pristine Mo(110) compared to a-HfO2 with a surface OH density of 6.7 per nm², initial uptake of MoOF4 with no inhibitor, precursor at 10 Pa / transition-state theory on optB88-vdW//r²SCAN+rVV10 (no better than guessing on published processes) (remark: r2SCAN+rVV10 missed its lab check on sticking probabilities; first steps on ideal surfaces, not a film's selectivity; one patch of a glass that a learned potential made; this approach missed its lab check on selectivity; uptake on HfO2 may be too high; uptake on Mo(110) may be too high) / log10 of the uptake selectivity for Mo(110) over HfO2 (ratio of rates) at 250 °C: 0.0 / log10 of the uptake selectivity for Mo(110) over HfO2 (ratio of rates) at 400 °C: 0.0 / log10 of the uptake selectivity for Mo(110) over HfO2 (ratio of rates) at 550 °C: 0.0